Simulation summary

When an F atom (bonded to W, and to Co of the surface; F-W 1.94 Å, F-surface Co 2.14 Å; one of 2 alike) of intact adsorbed WF6 on clean Co(0001) surface (at a coverage of 1.19/nm²) is calculated with PBEsol ΔSCF on r2SCAN+rVV10 geometries (remark: its lab check passed, but had no case like this; partly dissociated, with a bond stretched by over 18%), the F 1s binding energy (referenced to the Fermi level, calibrated to one measured line) is 684.40 eV.
When an F atom (in F4S, which has no bond to the surface; bonded to S; F-S 1.55 Å; one of 2 alike) of reacted SF6 (split into F4S (with no bond to the surface) and 2 × F (on Si)) on F-terminated Si(100)-(2×1) (one F per dimer atom) (at a coverage of 0.85/nm²) is calculated with r2SCAN ΔSCF on r2SCAN+rVV10 geometries (remark: its lab check passed, but had no case like this; other products may be lower; less sure, as electrons probably drifted into a level that the hole pulls down), the BE(F 1s) relative to E_vac of the surface prior to adsorption (single-line experimental calibration) is 694.31 eV.
When a surface F atom (bonded to Al; 0.1 Å below the adsorbate-free surface's top heavy atom; F-Al 1.66 Å; one of 4 alike) beside intact adsorbed aniline on AlN(0001) with 75% F coverage relative to the top-layer Al sites (at a coverage of 1.00/nm²) is calculated with PBEsol ΔSCF on r2SCAN+rVV10 geometries (remark: its lab check passed, but had no case like this; the slab has an unscreened polarization field; the slab's own field lowers the top's lines by roughly 0.55 eV against the substrate's; a bond of the surface opens), the BE(F 1s) relative to E_vac of the surface prior to adsorption (single-line experimental calibration) is 690.30 eV.
We ran HSE06 ΔSCF on r2SCAN+rVV10 geometries on a surface F atom (bonded to 2 Hf; 1.4 Å below the adsorbate-free surface's top heavy atom) beside intact adsorbed Sn(NMe2)4 on fluorinated m-HfO₂(-111) at a coverage of 18.3 F atoms nm⁻² (at a coverage of 0.76/nm²) (remark: its lab check passed, but had no case like this; the surface is metastable, as it has a lower form; a bond of the surface opens) and found that its BE(F 1s) relative to E_vac of the surface prior to adsorption (single-line experimental calibration) is 693.18 eV.